Calculated properties

- a-InGaZnO (In:Ga:Zn = 2:3:1), O atom (bonded to 1 In and 2 Ga at 1.83 to 2.12 Å), defect-free, quenched sample 7: r²SCAN with semicore states (remark: such values missed their lab check; a learned potential made the glass) NQCC C_Q for ¹⁷O 5.39 MHz
- amorphous In-Ga-Zn oxide (In:Ga:Zn = 1:3:2), O atom (bonded to 2 Ga and 1 Zn; 2.86 Å from the defect) at an O vacancy (charge 0; the missing O was bonded to 2 Ga and 1 Zn; nearest metals Ga at 1.5 Å, Ga at 1.6 Å, Zn at 1.9 Å, Ga at 3.5 Å and Zn at 3.5 Å): LAK on r²SCAN geometries (remark: such values missed their lab check; a learned potential made the glass) NQCC C_Q for ¹⁷O 3.50 MHz
- amorphous indium-gallium oxide (3:1 In:Ga), O atom (bonded to 2 In and 1 Ga at 1.82 to 2.17 Å) (the lower in coupling of 2 such), defect-free, quenched sample 6: LAK on r²SCAN geometries (remark: such values missed their lab check; a learned potential made the glass) NQCC C_Q for ¹⁷O 4.13 MHz
- amorphous In-Ga-Zn oxide (In:Ga:Zn = 1:3:6), O atom (bonded to 2 Ga and 1 Zn; 3.33 Å from the defect) at interstitial H (charge +1; as a hydroxyl; nearest metals Zn at 2.5 Å, Ga at 2.7 Å, In at 2.8 Å, Zn at 3.0 Å and Zn at 3.1 Å): r2SCAN (remark: such values missed their lab check; a learned potential made the glass) NQCC C_Q for ¹⁷O 4.84 MHz, quadrupolar asymmetry 0.62
- amorphous gallium-zinc oxide (1:1 Ga:Zn), O atom (bonded to 2 Ga and 1 Zn at 1.86 to 1.97 Å), defect-free, quenched sample 6: r²SCAN with semicore states (remark: such values missed their lab check; a learned potential made the glass) NQCC C_Q for ¹⁷O 5.24 MHz
- amorphous indium-zinc oxide (2:1 In:Zn), O atom (bonded to 4 In; 2.46 Å from the defect) at an O vacancy with one H 3.8 Å away (charge -1; as H on metal; the missing O was bonded to 3 In and 1 Zn; the metals nearest to the vacant site are Zn at 1.8 Å, In at 1.8 Å, In at 2.2 Å, Zn at 2.9 Å and In at 3.2 Å): LAK on r²SCAN geometries (remark: such values missed their lab check; a learned potential made the glass; it may ionize in a larger cell; metals trap two of the electrons, and in HSE06 such forms are almost never as stable as charge +1) NQCC C_Q for ¹⁷O 2.67 MHz
- a-InGaZnO (In:Ga:Zn = 3:1:1), O atom (bonded to 3 In and 1 Zn; 2.37 Å from the defect) at an O vacancy with one H 3.4 Å away (charge -1; as H on metal; the missing O was bonded to 2 In, 1 Ga and 1 Zn; the metals nearest to the vacant site are In at 1.9 Å, In at 1.9 Å, In at 2.5 Å, Zn at 2.5 Å and Ga at 3.3 Å): r2SCAN (remark: such values missed their lab check; a learned potential made the glass; metals trap two of the electrons, and in HSE06 such forms are almost never as stable as charge +1) NQCC C_Q for ¹⁷O 2.45 MHz, quadrupolar asymmetry 0.21
- a-InGaZnO (In:Ga:Zn = 2:1:2), O atom (bonded to 1 In, 1 Ga and 2 Zn; 3.73 Å from the defect) (the higher in coupling of 2 such) at an O vacancy (charge +2; the missing O was bonded to 2 In and 1 Zn; nearest metals In at 1.7 Å, In at 2.4 Å, Zn at 2.8 Å, Ga at 3.1 Å and Zn at 3.5 Å): r2SCAN (remark: such values missed their lab check; a learned potential made the glass) NQCC C_Q for ¹⁷O 2.62 MHz, quadrupolar asymmetry 0.63
- amorphous indium-gallium oxide (1:1 In:Ga), O atom (bonded to 1 In and 1 Ga; to 1 In and 2 Ga without the defect; 2.92 Å from the defect) at interstitial H (charge -1; as H on metal; nearest metals Ga at 1.5 Å, Ga at 2.6 Å, Ga at 2.9 Å, In at 2.9 Å and Ga at 3.0 Å): r2SCAN (remark: such values missed their lab check; a learned potential made the glass; usually not the lowest form at this charge; includes a lasting rearrangement of the glass; the sign means little, as η is near 1) NQCC C_Q for ¹⁷O 4.63 MHz, quadrupolar asymmetry 0.95
- amorphous gallium-zinc oxide (1:5 Ga:Zn), O atom (bonded to 2 Ga and 1 Zn; 3.49 Å from the defect) at an O vacancy (charge +2; the missing O was bonded to 2 Ga and 1 Zn; nearest metals Ga at 2.1 Å, Zn at 2.6 Å, Zn at 3.0 Å, Ga at 3.3 Å and Zn at 3.4 Å): r2SCAN (remark: such values missed their lab check; a learned potential made the glass) NQCC C_Q for ¹⁷O 5.37 MHz, quadrupolar asymmetry 0.77
- a-InGaZnO (In:Ga:Zn = 10:1:1), O atom (bonded to 4 In; 3.37 Å from the defect) at an O vacancy (charge 0; the missing O was bonded to 4 In; nearest metals In at 1.4 Å, In at 2.1 Å, In at 2.2 Å, In at 2.5 Å and In at 3.8 Å): LAK on r²SCAN geometries (remark: such values missed their lab check; a learned potential made the glass; it may ionize in a larger cell) NQCC C_Q for ¹⁷O 2.10 MHz
- a-InGaZnO (In:Ga:Zn = 1:1:4), O atom (bonded to 1 In, 1 Ga and 1 Zn; 3.29 Å from the defect) at an O vacancy (charge +2; the missing O was bonded to 1 Ga and 3 Zn; nearest metals Ga at 1.8 Å, Zn at 2.0 Å, Zn at 2.3 Å, Zn at 2.5 Å and Ga at 2.9 Å): LAK on r²SCAN geometries (remark: such values missed their lab check; a learned potential made the glass) NQCC C_Q for ¹⁷O 4.00 MHz
- amorphous In-Zn oxide (In:Zn = 1:1), O atom (bonded to 2 In and 1 Zn; 1.52 Å from the defect) at interstitial H (charge +1; as a hydroxyl; nearest metals Zn at 2.5 Å, In at 2.6 Å, In at 2.6 Å, In at 2.7 Å and In at 3.1 Å): HSE06 on r²SCAN geometries (remark: such values missed their lab check; a learned potential made the glass; includes a lasting rearrangement of the glass) NQCC C_Q for ¹⁷O 3.08 MHz
- amorphous In-Ga-Zn oxide (In:Ga:Zn = 5:1:3), O atom (bonded to 2 In, 1 Ga and 1 Zn; 2.63 Å from the defect) at an O vacancy holding one H (charge -1; as H on metal; the missing O was bonded to 2 In, 1 Ga and 1 Zn; nearest metals Ga at 1.8 Å, In at 2.1 Å, In at 2.2 Å, Zn at 2.2 Å and In at 3.5 Å): HSE06 on r²SCAN geometries (remark: such values missed their lab check; a learned potential made the glass; it may ionize in a larger cell; metals trap two of the electrons, and in HSE06 such forms are almost never as stable as charge +1) NQCC C_Q for ¹⁷O -1.65 MHz
- a-InGaZnO (In:Ga:Zn = 5:1:6), O atom (bonded to 1 In and 3 Zn at 1.92 to 2.27 Å), defect-free, quenched sample 6: LAK on r²SCAN geometries (remark: such values missed their lab check; a learned potential made the glass; the sign means little, as η is near 1) NQCC C_Q for ¹⁷O 1.09 MHz
- amorphous In-Ga-Zn oxide (In:Ga:Zn = 1:2:1), O atom (bonded to 3 In and 1 Ga; 3.44 Å from the defect) at an O vacancy (charge 0; the missing O was bonded to 1 In and 2 Zn; nearest metals Zn at 1.6 Å, In at 1.6 Å, Zn at 1.9 Å, Ga at 3.4 Å and Ga at 3.6 Å): LAK on r²SCAN geometries (remark: such values missed their lab check; a learned potential made the glass) NQCC C_Q for ¹⁷O 1.99 MHz
- amorphous gallium-zinc oxide (5:1 Ga:Zn), O atom (bonded to 3 Ga and 1 Zn; to 2 Ga and 1 Zn without the defect; 2.65 Å from the defect) at an O vacancy (charge 0; the missing O was bonded to 3 Ga; nearest metals Ga at 1.3 Å, Ga at 1.4 Å, Ga at 3.0 Å, Ga at 3.2 Å and Ga at 3.5 Å): r2SCAN (remark: such values missed their lab check; a learned potential made the glass; includes a lasting rearrangement of the glass) NQCC C_Q for ¹⁷O 2.00 MHz, quadrupolar asymmetry 0.55
- amorphous indium-zinc oxide (1:2 In:Zn), O atom (bonded to 1 In and 3 Zn; 2.77 Å from the defect) at interstitial H (charge -1; as H on metal; nearest metals In at 1.9 Å, In at 2.0 Å, Zn at 2.8 Å, In at 2.9 Å and Zn at 3.1 Å): r2SCAN (remark: such values missed their lab check; a learned potential made the glass; usually not the lowest form at this charge) NQCC C_Q for ¹⁷O -2.07 MHz, quadrupolar asymmetry 0.84
- a-InGaZnO (In:Ga:Zn = 2:1:3), O atom (bonded to 1 In, 1 Ga and 1 Zn; 3.31 Å from the defect) at an O vacancy (charge 0; the missing O was bonded to 1 Ga and 2 Zn; nearest metals Ga at 1.4 Å, Zn at 1.5 Å, Zn at 2.1 Å, Zn at 3.1 Å and In at 3.5 Å): r2SCAN (remark: such values missed their lab check; a learned potential made the glass) NQCC C_Q for ¹⁷O 3.19 MHz, quadrupolar asymmetry 0.44
- a-InGaZnO (In:Ga:Zn = 2:1:1), O atom (bonded to 3 In and 1 Zn; 2.78 Å from the defect) at an O vacancy (charge +2; the missing O was bonded to 2 In, 1 Ga and 1 Zn; nearest metals In at 2.1 Å, Ga at 2.4 Å, In at 2.7 Å, Zn at 2.7 Å and In at 3.5 Å): HSE06 on r²SCAN geometries (remark: such values missed their lab check; a learned potential made the glass; the sign means little, as η is near 1) NQCC C_Q for ¹⁷O 2.09 MHz
- amorphous indium-gallium oxide (1:2 In:Ga), O atom (bonded to 1 In and 2 Ga; 2.87 Å from the defect) at an O vacancy with one H 3.6 Å away (charge -1; as H on metal; the missing O was bonded to 1 In and 2 Ga; the metals nearest to the vacant site are In at 1.5 Å, Ga at 1.7 Å, In at 2.5 Å, Ga at 3.0 Å and Ga at 3.3 Å): LAK on r²SCAN geometries (remark: such values missed their lab check; a learned potential made the glass; metals trap two of the electrons, and in HSE06 such forms are almost never as stable as charge +1) NQCC C_Q for ¹⁷O 4.84 MHz
- In2O3 in the amorphous phase, O atom (bonded to 3 In; to 4 In without the defect; 2.52 Å from the defect) at an O vacancy (charge +2; the missing O was bonded to 3 In; nearest metals In at 2.1 Å, In at 2.2 Å, In at 2.5 Å, In at 3.4 Å and In at 3.8 Å): HSE06 on r²SCAN geometries (remark: such values missed their lab check; a learned potential made the glass) NQCC C_Q for ¹⁷O 4.57 MHz
- amorphous gallium-zinc oxide (1:2 Ga:Zn), O atom (bonded to 2 Ga and 1 Zn at 1.83 to 2.03 Å) (the higher in coupling of 2 such), defect-free, quenched sample 6: r²SCAN with semicore states (remark: such values missed their lab check; a learned potential made the glass) NQCC C_Q for ¹⁷O 5.98 MHz
- amorphous In-Ga-Zn oxide (In:Ga:Zn = 1:4:1), O atom (bonded to 2 Ga and 1 Zn; 3.46 Å from the defect) at interstitial H (charge +1; as a hydroxyl; nearest metals Ga at 2.3 Å, Ga at 2.6 Å, In at 2.7 Å, Zn at 3.0 Å and Ga at 3.2 Å): LAK on r²SCAN geometries (remark: such values missed their lab check; a learned potential made the glass) NQCC C_Q for ¹⁷O -4.42 MHz